- otherwise H-terminated 4H-SiC(0001) with bilayer steps, reaction SiCl2(g) + CH3* → CH2(SiHCl2)* (insertion in a surface bond) at a surface C atom at a step's edge, H on an adjacent C, 2.62 nm² surface cell: rev-vdW-DF2//r²SCAN+rVV10 (remark: not checked against measurements) transition-state energy relative to the adsorbed state 2.02 eV, relative energy of the transition state (zero = separated reactants) 1.56 eV, E$_a$,rev 2.85 eV, overall barrier height, largest energy difference between any state and a later, higher one 2.02 eV
- gaseous Zr(CH2tBu)Cl3, name: trichloro(neopentyl)zirconium: ωB97X-D3(BJ) r(Zr-C) (center to ligand) 2.170 Å, r(Zr-Cl) (center to ligand) 2.333 Å, smallest carbon–zirconium–chlorine angle 103 degrees, max. bond angle C-Zr-Cl 110 degrees, θ$_{min}$(Cl–Zr–Cl) 111 degrees, maximum Cl–Zr–Cl valence angle 114 degrees
- Mo [Im-3m], freestanding 1.12-nm-thick (110)-oriented thin film, 5 atomic layers thick, top surface covered by an ordered chlorine overlayer at 7.1 atoms nm⁻², T = 300 K, current ∥ [1-1-1]: r2SCAN meta-GGA (remark: not checked against measurements; the adsorbed atoms are so close that they probably repel and overlap) width-normalized ballistic conductance at ΔE$_F$ = -0.2 eV 14.8 G₀/nm, width-normalized ballistic conductance at ΔE$_F$ = -0.1 eV 14.4 G₀/nm, width-normalized ballistic conductance at ΔE$_F$ = +0.1 eV 14.5 G₀/nm, width-normalized ballistic conductance at ΔE$_F$ = +0.2 eV 16.9 G₀/nm
- gallium zinc oxide (amorphous, 5 Ga per 1 Zn), Ga atom (bonded to 5 O; 3.56 Å from the defect) at an O vacancy holding one H (charge -1; as H on metal; the missing O was bonded to 2 Ga and 1 Zn; nearest metals Ga at 1.2 Å, Ga at 1.8 Å, Zn at 2.5 Å, Ga at 3.3 Å and Ga at 3.3 Å): r2SCAN meta-GGA (remark: not checked against measurements; a learned potential made the glass; metals trap two of the electrons, and in HSE06 such forms are almost never as stable as charge +1; without the cell's charged background, about 0.2 eV higher per unit of positive charge; with the core hole its sign may differ) ΔE$_B$(Ga 1s, initial state) with respect to the pristine-film Ga average -0.13 eV, Ga 1s binding energy shift without final-state effects, relative to the same atom in the absence of the defect -0.14 eV
- 180°-twisted HfSe$_2$ bilayer with AbC CbA stacking, compressed along the stacking direction at 1 GPa, stacking written bottom first, anions in caps: DFT-LDA (remark: not checked against measurements) relative energy (enthalpy) vs. AbC AcB stacking 94.83 meV per unit cell, vdW gap d$_{vdW}$ (atomic plane to atomic plane) 3.357 Å
- gas-phase reaction PH2(SiH3) → PH2 + SiH3: a collision-limit estimate on PBE0-D3(BJ) (remark: not checked against measurements) common logarithm of an upper bound on the high-pressure-limit rate constant in s⁻¹ at 200 °C -14.5, common logarithm of an upper bound on the high-pressure-limit rate constant in s⁻¹ at 300 °C -8.9, common logarithm of an upper bound on the high-pressure-limit rate constant in s⁻¹ at 400 °C -5.0
- methylated a-SiO$_2$ representing SiOCH, with surface densities of 2.8 nm⁻² for Si-CH$_3$ and 1.4 nm⁻² for OH, reaction O-H* + PH3 → O-PH2* + H2, 1.45 nm² supercell: r²SCAN+rVV10 (remark: one patch of a glass that a learned potential made; the slab may have a lower form) d(P–O) of the new bond in the product 1.65 Å
- amorphous Y$_2$O$_3$ on an amorphous SiO$_2$ substrate, Y atom (bonded to 7 O at 2.25 to 2.64 Å; 2.8 Å into the amorphous Y2O3 from the interface) in a stack: HSE06 hybrid DFT (remark: one small model of the interface) q$_{IAO}$(Y) in the ground state 1.25 e